| Formula | Space group | Method | Electron band mass [m0] |
|---|---|---|---|
| calcium aluminum selenide (CaAl$_{2}$Se$_{4}$) | #121 | PBEsol | 0.23 |
| magnesium tin chloride (MgSnCl$_{6}$) | #148 | PBEsol+U | 0.64 |